{"formula": "isolated neutral Ne–La atom pair", "case": "lowest state found, referenced to the free atoms", "xc": "scalar-relativistic ωB97M-V", "remark": "not checked against measurements", "interaction energy (3 Å apart) [eV]": 0.090}
{"formula": "the reaction Ti(cyclo[CCHCHCHCH])Cl3* → TiCl3* + cyclo[CCHCHCHCH]* on Si-terminated C54-TiSi2(111)", "xc": "optB88-vdW//rev-vdW-DF2", "remark": "this method puts whole depositions too far uphill; the surface itself rearranges", "reaction energy (each species adsorbed separately) [eV]": 0.39}
{"formula": "boron nitride", "sg": "#216", "case": "fluorine interstitial, charge state +1, free-carrier scattering neglected", "xc": "HSE06 (partly with r2SCAN force constants) + T-matrix and Boltzmann transport", "remark": "the same calculation in r2SCAN missed its lab check on dopants that give free carriers; the defect's scattering is probably a little low; from a small supercell, whose images affect the defect strongly", "lattice thermal conductivity at 300 K (1e17 defects/cm³) [W/(m K)]": 904, "lattice thermal conductivity at 300 K (1e18 defects/cm³) [W/(m K)]": 893, "lattice thermal conductivity at 300 K (1e19 defects/cm³) [W/(m K)]": 808, "lattice thermal conductivity at 300 K (1e20 defects/cm³) [W/(m K)]": 504, "lattice thermal conductivity at 300 K (1e21 defects/cm³) [W/(m K)]": 192}
{"formula": "thermal ALD of iridium on Ir(111) with IrH(CO)4 as the precursor, followed by O2 and then NH3", "case": "doses: 10 Pa for 2 s then 100 Pa for 10 s then 100 Pa for 10 s, with 5 s purges", "xc": "a mean-field microkinetic model on optB88-vdW//rev-vdW-DF2 (worse than guessing on published processes)", "remark": "this model missed its lab check; the model has no sink for the precursor's carbon, so any that stays limits growth; unlimited, CVD-like growth from an endless supply of gas", "net Ir growth per cycle (100 °C) [atoms/nm²]": 8.0, "net Ir growth per cycle (200 °C) [atoms/nm²]": 3100, "net Ir growth per cycle (300 °C) [atoms/nm²]": 130000}
{"formula": "reaction [Au(H2O)4]³⁺ + C6H4N3⁻ ⇌ [Au(C6H5N3)(OH)(H2O)2]²⁺ + H2O in aqueous solution", "case": "ligand, in any protonation state: benzotriazole", "xc": "ωB97M-V/SMD//B3LYP-D4 with no outer waters", "remark": "this method missed its lab check; the method's mean absolute error on like measurements is 8.1 log units", "log10 of the binding constant at 25 °C": 42.3, "standard Gibbs energy of reaction at 25 °C [kJ/mol]": -241.3}
{"formula": "isolated neutral Ar–Mn atom pair", "case": "lowest electronic state found, unrestricted calculation", "xc": "scalar-relativistic r2SCAN", "net number of unpaired spins (0.2 Å apart)": 1, "net number of unpaired spins (0.25 Å apart)": 1, "net number of unpaired spins (0.3 Å apart)": 1, "net number of unpaired spins (0.35 Å apart)": 1, "net number of unpaired spins (0.4 Å apart)": 1, "net number of unpaired spins (0.45 Å apart)": 1}
{"formula": "Σ3 (111)[1-10] symmetric tilt grain boundary in CsCl-type RuAl", "xc": "RPBE", "remark": "not checked against measurements", "grain boundary energy [J/m²]": 1.362}
{"formula": "Nb(CH3O)5···H pre-reaction complex for gas-phase abstraction leading to Nb(CH3O)4(HCHO) + H2", "case": "doublet state", "xc": "ωB97M-V//ωB97X-D3(BJ)", "remark": "not checked against measurements", "enthalpy at 298 K relative to the separated reactants [kJ/mol]": 1.0}
{"formula": "electron-impact ion-pair formation from gas-phase GeClI2 giving GeI2⁺ and Cl⁻", "xc": "B2GP-PLYP-D3(BJ)//ωB97X-D3(BJ)", "remark": "not checked against measurements", "thermochemical threshold energy at 0 K [eV]": 7.55}
{"formula": "α-quartz silicon(IV) oxide", "case": "nitrogen interstitial, energetically preferred configuration in each charge state", "xc": "DD-r2SCAN", "remark": "not checked against measurements", "relaxation volume (charge 0) [Å³]": 11.9}
{"formula": "gaseous BH2(NMe2)", "case": "name: (dimethylamino)borane", "xc": "binary-encounter-Bethe (BEB) theory on Hartree-Fock orbitals with an ωB97M-V threshold", "remark": "not checked against measurements", "electron-impact ionization rate coefficient (Maxwellian electrons, kT = 2 eV) [m³/s]": 1.9e-16, "electron-impact ionization rate coefficient (Maxwellian electrons, kT = 3 eV) [m³/s]": 1.6e-15, "electron-impact ionization rate coefficient (Maxwellian electrons, kT = 5 eV) [m³/s]": 1.1e-14, "electron-impact ionization rate coefficient (Maxwellian electrons, kT = 10 eV) [m³/s]": 6.4e-14}
{"formula": "isolated neutral He–Ar atom pair", "case": "energies in the center-of-mass system, collision at zero impact parameter, lowest state found", "xc": "scalar-relativistic Hartree-Fock", "remark": "the same calculation in r2SCAN missed its lab check on noble gases' repulsion below 80 eV", "distance of closest approach (at 1 eV) [Å]": 1.907, "distance of closest approach (at 3 eV) [Å]": 1.601, "distance of closest approach (at 10 eV) [Å]": 1.244, "distance of closest approach (at 30 eV) [Å]": 0.866, "distance of closest approach (at 100 eV) [Å]": 0.550, "distance of closest approach (at 300 eV) [Å]": 0.360}
{"formula": "zirconium(IV) silicate", "sg": "#141", "case": "nitrogen incorporated on the oxygen sublattice, charge 0, spin 1/2, about Cs symmetry, nucleus: Zr with 7 O at 2.12 to 2.30 Å and 1 N at 2.19 Å, 2.19 Å from the atom with the most spin", "xc": "DD-PBE0 on HSE06 geometries", "remark": "the isotropic part is numerically unsure by about 3 MHz; the isotropic part lacks core polarization", "isotropic ⁹¹Zr hyperfine coupling a [MHz]": 14.0}
{"formula": "pristine p(2×2)-reconstructed Si(100) with buckled dimers", "case": "Ti atom (in Br3Ti; bonded to 3 Br, and to 4 Si of the surface) of reacted TiBr4 (split into Br3Ti (on Si) and Br (on Si)), surface coverage 0.85 nm⁻²", "xc": "PBEsol ΔSCF on r2SCAN+rVV10 geometries", "remark": "its lab check passed, but had no case like this; its calibration, in a metal, may not carry over; other products may be lower; less sure, as electrons probably drifted into a level that the hole pulls down; less sure for a transition metal in a compound", "core-level Ti 2p3/2 binding energy (from the vacuum level of the adsorbate-free surface, calibrated to one measured line) [eV]": 460.39}
{"formula": "amorphous In-Ga oxide (In:Ga = 1:2)", "case": "O atom (neighbours Ga at 1.85 Å (which has 3 O), In at 2.11 Å (6 O), Ga at 2.14 Å (6 O), In at 2.27 Å (6 O); 3.99 Å from the defect) at an O vacancy holding one H (charge 0; as H on metal; the missing O was bonded to 1 In and 2 Ga; nearest metals Ga at 1.6 Å, Ga at 1.7 Å, In at 2.9 Å, Ga at 3.1 Å and Ga at 3.2 Å)", "xc": "HSE06 on r2SCAN geometries", "remark": "not checked against measurements; a learned potential made the glass; this form is never the stable one in HSE06", "isotropic ¹⁷O hyperfine coupling [MHz]": -34.7, "principal ¹⁷O hyperfine value (smallest in size) [MHz]": -23.7, "principal ¹⁷O hyperfine value (middle in size) [MHz]": -24.0, "principal ¹⁷O hyperfine value (largest in size) [MHz]": -56.4}
{"formula": "nitrogen vacancy located in the (10-10) 180° domain wall of wurtzite-structure AlN", "case": "zigzag inversion domain wall IDB*, defect charge +1, one defect in every 185 Å² of wall plane, wall held planar throughout its motion", "xc": "PBEsol on r2SCAN+rVV10 geometries", "remark": "not checked against measurements; uncorrected for its images' field, which can attract the wall", "barrier for the wall to step through the defect (easier direction) [eV]": 4.907, "barrier for the wall to step through the defect (harder direction) [eV]": 5.132, "highest overall climb for the wall to pass the defect (easier direction) [eV]": 5.798, "highest overall climb for the wall to pass the defect (harder direction) [eV]": 5.811}
{"formula": "TiN(111), with a full layer of O in the places of the next N, and H on one O in three", "case": "reaction O-H* + MoCl5 → O-MoCl4* + HCl, 0.93 nm² cell", "xc": "r2SCAN+rVV10", "length of the new Mo-O bond in the product [Å]": 2.01}
{"formula": "GaAl7N8", "sg": "#8", "case": "indium incorporated on the gallium sublattice, chemically ordered alloy", "xc": "r2SCAN meta-GGA", "distance from the In atom to its nearest neighbour, N (charge 0) [Å]": 2.08, "displacement of the In atom from the lattice site (charge 0) [Å]": 0.01}
{"formula": "InGaZnO4 (amorphous, low density, 5.24 g/cm³)", "case": "Zn atom (neighbours O at 1.85, 1.90, 2.06 and 2.10 Å; nearest metal Zn at 2.93 Å), pristine structure from quench run 4", "xc": "r2SCAN ΔSCF", "remark": "not checked against measurements; a learned potential made the glass", "core-level Zn 2p binding-energy shift (relative to its element's mean in the defect-free film) [eV]": -0.03}
{"formula": "clean (110) facet of Mo", "case": "tricarbonyl(trimethylenemethane)ruthenium adsorbed on a full inhibitor layer of butylphosphonic acid (bound by BuPO3H2 → PC4H10O3* + ½ H2; 5.9 per nm²), slab cell with a surface area of 1.54 nm²", "xc": "optB88-vdW//r2SCAN+rVV10", "remark": "not checked against measurements", "molecular adsorption energy (negative if bound) [eV]": -0.44}
{"formula": "bare, unpassivated (0001) surface of the α polymorph of Al2O3", "case": "surface O atom (bonded to 3 Al, and to Si of the adsorbate; level with the adsorbate-free surface's top heavy atom) beside reacted SiH3Cl (split into SiH3 (on O) and Cl (on Al)), surface coverage 0.73 nm⁻²", "xc": "r2SCAN+rVV10", "remark": "other products may be lower", "shortest bond length O-Al [Å]": 1.85, "longest bond length O-Al [Å]": 2.16, "bond length O-Si (to the adsorbate) [Å]": 1.69}
{"formula": "2H-tungsten(IV) sulfide", "sg": "#194", "case": "bismuth incorporated on the tungsten sublattice", "xc": "r2SCAN+rVV10", "distance from the Bi atom to its nearest neighbour, S (charge 0) [Å]": 2.59, "displacement of the Bi atom from the lattice site (charge 0) [Å]": 0.11, "distance from the Bi atom to its nearest neighbour, S (charge -2) [Å]": 2.64, "displacement of the Bi atom from the lattice site (charge -2) [Å]": 0.04}
{"formula": "Cl2 adsorbed on the hydroxylated monoclinic HfO2 (-111) surface (2.3 terminal OH/nm² and 2.3 bridging OH/nm²)", "case": "not dissociated, surface concentration 0.76E14 cm-2", "xc": "ωB97M-V//r2SCAN+rVV10", "remark": "not checked against measurements", "adsorption energy (negative if bound) [eV]": -0.52}
{"formula": "SiMe3Cl adsorbed on bare rutile SnO2(110)", "case": "not dissociated, surface concentration 0.78E14 cm-2", "xc": "r2SCAN+rVV10", "remark": "not checked against measurements; depends on the slab's thickness; at best metastable, as a reacted form is lower in r2SCAN+rVV10", "adsorption energy (negative if bound) [eV]": -1.30}